Crystal & Space group & System & Method & Calculated VBM–CBM gap [eV] \\
\hline
(010)-oriented Mg$_2$Ta$_2$O$_7$ surface & P-1 & 10.3 Å thick layer & TASK & 5.38 \\
Nb$_5$Ir$_4$Rh & P4/mmm & - & optB88-vdW & 0.00 \\
ZrPd2O6 & P-31m & (11-20) surface, 7.6 Å film & DFT-HSE06 & 1.54 \\
NbMo4CuAl2 & Pm & - & DFT-HSE06 & 0.00 \\